DFT results

- Ir-for-Al substitution at the Σ5 (310)[001] symmetric tilt grain boundary in IrAl of CsCl type, one antisite atom per 0.85 nm²: PBEsol (remark: not checked against measurements) segregation energy at the most stable site, relative to a substitutional site in bulk IrAl (negative = favorable segregation) -1.59 eV